Computed values

compound & symmetry & case & theory & remark & result \\
\hline
zinc-blende GeSi & F-43m, #216 & Ca incorporated on the Si sublattice (CaSi), ordered supercell, defect charge -2, Ca displaced from the lattice site after relaxation & DFT-PBEsol & from a small supercell, whose images affect the defect strongly; rough, as an atom is too loosely held to be harmonic & Ca–Ge bond-stretching force constant k (3 closest Ge among the neighbours of Ca and of its original site) 4.2 eV/Å²; longitudinal spring constant between calcium and its 4th nearest germanium atom among the neighbors of its relaxed and initial positions 4.1 eV/Å²; Ca–Si bond-stretching force constant k (3 closest Si among the neighbours of Ca and of its original site) 1.1 eV/Å² \\
dimerized Si(100)-(2×1) slab with one Si–NH2 and one Si–H bond per dimer (all Si–NH2 on the same side of the row) & - & band of the antisymmetric N-H stretch of NH2 bonded to Si (4 modes per cell) at the reacting site before the step N-H* + MoO2Cl2 → N-MoO2Cl* + HCl, supercell cross-section 1.2 nm² & rev-vdW-DF2 & - & mean length of the bonds involved in the stretch 1.024 angstrom \\
Ga dangling bond (backed by three N) with added F near the interface of Al2SiO5 on GaN(0001) & - & 0.8 Å into the GaN from its (0001) gallium-face interface with Al2SiO5 (interface 1) & hybrid DFT (HSE06) & one site in one model; the site was built around H, so may be tight; a lower structure may be missing; the passivant also bonds to other atoms; not checked against measurements & energy of reaction for passivation, with the atomic chemical potential fixed by F2 molecules and EF at the centre of the GaN band gap (negative if energy is released) -3.25 eV; passivation reaction energy (negative if exothermic) from HF, releasing 1/2 H2 (Fermi level at mid-gap of GaN) -0.35 eV \\
the sublimation PbBr2(s) → PbBr2(g) & - & chain structure, space group Pnma, 4 formula units per primitive cell & rev-vdW-DF2 & this method missed its lab check on differences between like compounds & Δ_subE_ZPE -1.5 kJ mol⁻¹ \\
underdense amorphous InGaZnO4 of density 5.53 g/cm³ & - & 96 O atoms, pristine, quenched model 8 & DFT (r2SCAN) & not checked against measurements; a learned potential made the glass & mean initial-state 1s binding energy of the 8 O atoms bound to 1 In and 2 Ga minus that of all O atoms 0.36 eV; mean deviation of the initial-state 1s binding energy from the all-oxygen average for the 6 oxygen atoms bonded to 1 In, 2 Ga and 1 Zn 0.45 eV; mean deviation of the initial-state 1s binding energy from the all-oxygen average for the 11 oxygen atoms bonded to 1 In, 1 Ga and 1 Zn -0.16 eV; mean deviation of the initial-state 1s binding energy from the all-oxygen average for the 4 oxygen atoms bonded to 1 In, 1 Ga and 2 Zn 0.07 eV; mean initial-state 1s binding energy of the 3 O atoms bound to 1 In and 2 Zn minus that of all O atoms -0.63 eV \\
α-Al2O3 & R-3c & C on O's site, charge -2, no free-carrier scattering, 1e20 defects/cm³, 300 K, relaxation-time approximation & r2SCAN + T-matrix and Boltzmann transport & this method missed its lab check on dopants that give free carriers; the defect's scattering is probably a little low; the change in the bonds probably reaches beyond the atoms calculated & 50% accumulation frequency of the lattice thermal conductivity 4.4 THz; phonon MFP at 50% thermal conductivity accumulation 66 nm \\
clean W(100) & - & one impact of a neutral 8 eV He atom, incident along the normal, on a line that passes 0.77 Å from W at the top and 1.23 Å from W 1.5 Å below the top, slab at 0 K & r2SCAN molecular dynamics & one trajectory, not a mean & He projectile depth at deepest penetration (from the topmost host atom, positive downward) -0.92 angstrom; minimum projectile–W distance along the trajectory 1.29 angstrom; max. recoil energy (target W atoms) 0.33 eV \\
O_i defect in amorphous In-Ga oxide, cation ratio In:Ga = 3:1 & - & EF = Ec, μ = ½E(O2), O_a–O_b peroxo species when q = 0, r(O_a–Ga) = 2.04 Å, r(O_a–In) = 2.14 Å, r(O_b–In) = 2.16, 2.32, 2.40 Å & DFT (r2SCAN) & a learned potential made the glass; not checked against measurements, and a related check on crystals missed; one site in one model & defect formation energy E^f[X^q] for q = 0 0.83 eV; defect formation energy E^f[X^q] for q = -2 0.07 eV \\
a-In–Ga–Zn–O with cation ratio In:Ga:Zn = 2:1:1 & - & O atom (neighbours Ga at 1.91 Å (which has 4 O), Zn at 1.99 Å (4 O), Zn at 2.09 Å (4 O), In at 2.24 Å (5 O); 2.89 Å from the defect) at an O vacancy (charge +1; the missing O was bonded to 2 In and 2 Zn; nearest metals Zn at 2.2 Å, In at 2.2 Å, In at 2.3 Å, Zn at 2.5 Å and Zn at 3.5 Å) & LAK on r2SCAN geometries & not checked against measurements; a learned potential made the glass; it may ionize in a larger cell; this form is never the stable one in HSE06 & isotropic hyperfine interaction constant of the ¹⁷O nucleus -58.6 MHz; smallest-magnitude principal value of the ¹⁷O hyperfine tensor -52.2 MHz; intermediate-magnitude ¹⁷O A-tensor principal component -52.5 MHz; principal ¹⁷O hyperfine coupling constant of largest magnitude -71.2 MHz \\
insertion reaction BBr3 + SiCl2 → BBr2SiBrCl2 in the gas phase & - & - & PW6B95-D3(BJ)//ωB97X-D3(BJ) & - & ΔH of reaction at 298 K -152.5 kJ mol⁻¹ \\
gas-phase dissociative electron attachment e⁻ + BBr3(OMe2) → BBr2(OMe2) + Br⁻ & - & - & PBE0-D3(BJ)//ωB97X-D3(BJ) & not checked against measurements & thermochemical threshold at 0 K 0.73 eV \\
free-standing (010) slab of monoclinic (P21/c) Hf0.5Zr0.5O2 with 8 cation layers & - & Hf/Zr/Hf/Zr plane sequence, bare faces & HSE06 on r2SCAN+rVV10 geometries & not checked against measurements & surface energy per unit area (mean of both faces) 1.38 J m-2; total energy relative to the bulk m-phase (P21/c) 285.5 meV per cation; absolute value of the vacuum-level discontinuity across the film 0.04 eV \\
clean Ru(0001) & - & tetrakis(dimethylamido)hafnium adsorbed on a full inhibitor layer of C6H6 (bound by C6H6 → C6H6*; 2.5 per nm²), simulation cell cross-section 1.57 nm² & rev-vdW-DF2//r2SCAN+rVV10 & not checked against measurements & energy of molecular adsorption, with negative values meaning bound -0.70 eV \\
antipolar orthorhombic Pbca Hf0.5Zr0.5O2 with an aluminum cation fraction of 6.25% and a compensating oxygen-vacancy concentration of 1.56% of O sites & - & on a (001) polar-phase template at -1% epitaxial strain, in its own energetically favored orientation, one Hf15Zr15Al2O63 quasirandom configuration & DFT (r2SCAN) & not checked against measurements & shortest cell edge in the pseudocubic setting 4.980 angstrom; middle pseudocubic lattice parameter 5.089 angstrom; max(apc, bpc, cpc) 5.208 angstrom \\
BaAg5 & P6/mmm, #191 & - & DFT (r2SCAN) & not checked against measurements & open Fermi surface sheets as a percentage of total Fermi surface area 70 %; fraction of the total Fermi surface area in closed electron pockets 26 %; contribution of closed hole sheets to the total Fermi surface area 4 % \\
amorphous SiO2 with 4.1 OH per nm² & - & reaction OH* + CF3COOH → O2CCF3* + H2O (surface group's replacement), 1.45 nm² cell & ωB97M-V//r2SCAN+rVV10 & not checked against measurements; one patch of a glass that a learned potential made & Ea (relative to the adsorbed state) 1.19 eV; transition-state energy relative to the separated reactants 0.20 eV; reverse activation barrier measured from the adsorbed final state 0.65 eV \\
β-phase Si3N4(0001) covered by 6.0 OH and 6.0 NH per nm² & - & reaction O-H* + Hf(MeCp)2Me(OMe) → O-Hf(MeCp)2Me* + MeOH (Hf(MeCp)2Me(OMe) = methoxo(methyl)bis(methylcyclopentadienyl)hafnium), simulation cell cross-section 1.50 nm² & optB88-vdW//r2SCAN+rVV10 & not checked against measurements; the slab has a lower form & ΔE_rxn (separated reactants → adsorbed products) -0.79 eV; ΔE, separated reactants → separated products -0.59 eV; reaction energy including product desorption, relative to the separated reactants, with the surface annealed -0.69 eV; reaction energy for desorption of the gaseous product 0.20 eV \\
molybdenum–rhodium neutral-atom pair in isolation & - & energies in the center-of-mass system, classical scattering by the repulsive branch of the lowest state identified & scalar-relativistic PBE0 & not checked against measurements & momentum-transfer cross section at 100 eV 4.44 Å²; momentum-transfer cross section at 300 eV 3.00 Å²; momentum-transfer cross section at 1000 eV 1.78 Å²; momentum-transfer cross section at 3000 eV 0.955 Å² \\
the gas-phase reaction WO2H2 → WO2H + H & - & - & a collision-limit estimate on CCSD(T)//PBE0-D3(BJ) & not checked against measurements & upper-limit estimate of log10(k∞ / s⁻¹) at T = 200 °C -20.3; upper-limit estimate of log10(k∞ / s⁻¹) at T = 300 °C -13.7; upper-limit estimate of log10(k∞ / s⁻¹) at T = 400 °C -9.1 \\
gaseous Ni(PMe3) & - & name: (trimethylphosphine)nickel & PBE0-D3(BJ)//ωB97X-D3(BJ) & a ground state's spin is unsure & E(triplet) − E(singlet) 0.07 eV \\
gas-phase dissociative ionization e⁻ + Hf(OMe)4(CO) → Hf(OMe)4 + CO⁺ + 2 e⁻ & - & - & r2SCAN-D4//ωB97X-D3(BJ) & not checked against measurements & thermochemical threshold at 0 K 13.95 eV \\
gas-phase reaction AlMe2(OEt) → AlMe2(OH) + C2H4 & - & - & CCSD(T)//PBE0-D3(BJ) & not checked against measurements & enthalpy change of the reaction at 298 K 46.3 kJ mol⁻¹ \\
Mo monomer on Co(0001) with a quarter of the first-layer atoms replaced by Zn & - & - & RPBE & the same calculation in r2SCAN+rVV10 missed its lab check on metal adatoms; the added element's arrangement is assumed & adsorption energy relative to the free atom (negative = bound) -3.469 eV \\
a-In–Ga–Zn–O with cation ratio In:Ga:Zn = 4:1:1 & - & nearest metal to an H on metal at an O vacancy holding two H (charge 0) & r2SCAN ΔSCF & not checked against measurements; a learned potential made the glass; most sites include a lasting rearrangement of the glass & ΔEB(In 3d) relative to the In average in the defect-free film (mean of 5 sites where the atom is In) 0.00 eV; lower end of the range of In 3d binding-energy shifts ΔEb at 5 In sites (zero at the In mean of the film without defects) -0.54 eV; In 3d binding energy minus its mean over In atoms in the defect-free film, highest of 5 sites where the atom in question is In 0.32 eV; 1-standard-deviation spread of the In 3d XPS chemical shift over the 5 sites at which that atom is indium 0.33 eV \\